DFT results

r²SCAN ΔSCF on r²SCAN+rVV10 geometries run on hydroxyl-covered hexagonal La2O3(0001) bearing 10.0 OH groups per square nanometer, Cl atom (bonded to Hf; accepting an H bond from O) of intact adsorbed HfCl4, areal coverage of 0.83 per square nanometer (remark: not checked against measurements; one of several forms of this termination; the surface is metastable, as it has a lower form; a bond of the surface opens) finished: initial-state component of the Cl 2p3/2 binding energy shift with respect to Cl bound to Hf in gaseous HfCl4 = -2.79 eV